Computed values

## Al3CoRu2 (P4/nmm, tetragonal)
SevenNet-0 (machine-learned potential) results
E_f: -0.68 eV/atom

## Sc3PdGa5 (P-62m)
optB88-vdW results
remark: doubtful: it includes the strain energy of another functional's geometry
E_f: -0.71 eV/atom

## NiRuTa2Si2 (R3m, rhombohedral)
r2SCAN results
E_f: -0.51 eV/atom

## Pb4S3Se (P21/m)
PBEsol results
E_f: -0.55 eV/atom

## Bi3Ti4Sb (R3, rhombohedral)
r2SCAN results
E_f: -0.26 eV/atom

## SrHN (Cmcm)
HSE06 results
E_f: -0.70 eV/atom

## Zr4CN (I41md, tetragonal)
PBEsol results
E_f: -1.02 eV/atom

## Ga2In2S3Se (Cm, monoclinic)
rev-vdW-DF2 results
E_f: -0.61 eV/atom

## Co2RuMo3Si3 (P3m1, trigonal)
r2SCAN results
E_f: -0.06 eV/atom

## Mo5Ta2 (R-3m, rhombohedral)
r2SCAN+SOC results
remark: doubtful: it includes the strain energy of another functional's geometry
E_f: -0.16 eV/atom

## AuNi7PdAgSr2 (P-6m2, hexagonal)
r2SCAN results
E_f: -0.05 eV/atom

## cadmium cyanamide (CdCN2) (R-3m, rhombohedral)
WC results
remark: doubtful: it includes the strain energy of another functional's geometry
E_f: 0.07 eV/atom

## Cu10PtAg (I4/mmm, tetragonal)
LDA results
remark: doubtful: it includes the strain energy of another functional's geometry
E_f: 0.02 eV/atom

## LaPdSb2 (P4/nmm)
optB88-vdW results
remark: doubtful: it includes the strain energy of another functional's geometry
E_f: -0.79 eV/atom

## LaNiRuGe2 (I-4m2)
optB88-vdW results
remark: doubtful: it includes the strain energy of another functional's geometry
E_f: -0.58 eV/atom

## AuSn (Pm-3m, cubic)
PBEsol results
E_f: -0.05 eV/atom
expt.: AuSn (hexagonal, P63/mmc): formation enthalpy = -30.5 kJ/mol, or -0.158 eV/atom (298 K)